Simulation summary

Formula & Symmetry & Method & Cell volume per atom [Å3/atom] \\
\hline
Na$_3$La$_3$Sn$_2$Se$_8$ & R3m, rhombohedral & r2SCAN & 28.6 \\